Calculated properties

Q: What does r²SCAN give for Y3Ga5S12 (space group Ia-3d)?
A: The theoretical E_g is 1.78 eV.